Computed values

| formula | symmetry | theory | mixing energy relative to LiAlPb2O6 and LiAlSn2O6 in the R3 structure [meV atom⁻¹] |
|---|---|---|---|
| LiAlSnPbO6 | R3 | r2SCAN-L | -2.552 |